DFT results

[DFT (PBEsol)] ClPPbSn (R3m): enthalpy of formation = -0.41 eV per atom